DFT results

Compound; System; Method; ⟨d(Hf)⟩ in the domain interior [Å]; Mean bond distance around Hf atoms at the domain wall [Å]; Average Hf bond length at the saddle point of domain-wall motion [Å]
the head-to-tail 90° domain wall on (011) in polar orthorhombic (Pca21) HfO2; a twin that exchanges b and c, by the operation (a,c,-b); r2SCAN+rVV10; 2.143; 2.160; 2.171